First-principles data

RPBE on r2SCAN geometries gives Re_i in amorphous Ta50Si20N30 (relaxed from the largest voids, mean over sites) (remark: the same calculation in r2SCAN missed its lab check; a learned potential made the glass; an estimate, as the glass settled further at some sites; single hops understate the barrier to diffusion) a solution energy at the easiest hop's saddle (against bulk Re) of 1.99 eV.
PBEsol on r2SCAN geometries predicts that an extra P atom in amorphous Ta2N (relaxed from the largest voids, mean over sites) (remark: the same calculation in r2SCAN missed its lab check; a learned potential made the glass; the glass settled further at some sites; other atoms move most in some hops; an estimate, as the glass settled further at some sites; single hops understate the barrier to diffusion) has a solution energy at the easiest hop's saddle (against bulk P) of -0.01 eV.
r2SCAN meta-GGA gives Mg_i in amorphous Ru50Zr50 (relaxed from the largest voids, mean over sites) (remark: not checked against measurements; a learned potential made the glass; some hops end in hardly any well) a solution energy at the easiest hop's saddle (against bulk Mg) of 1.73 eV.
RPBE on r2SCAN geometries predicts that Rh_i in amorphous W39Si23N38 (relaxed from the largest voids, mean over sites) (remark: the same calculation in r2SCAN missed its lab check; a learned potential made the glass; an estimate, as the glass settled further at some sites; the glass settled further at some sites; single hops understate the barrier to diffusion) has a solution energy at the easiest hop's saddle (against bulk Rh) of 1.41 eV.
r2SCAN meta-GGA predicts that an extra Mo atom in amorphous TiB2 (relaxed from the largest voids, mean over sites) (remark: this method missed its lab check; a learned potential made the glass; the glass settled further at some sites; an estimate, as the glass settled further at some sites; single hops understate the barrier to diffusion) has a solution energy at the easiest hop's saddle (against bulk Mo) of 1.93 eV.
RPBE on r2SCAN geometries predicts that Sb_i in amorphous Cu50Zr50 (relaxed from the largest voids, mean over sites) (remark: not checked against measurements; a learned potential made the glass; other atoms move most in some hops) has a solution energy at the easiest hop's saddle (against bulk Sb) of 0.35 eV.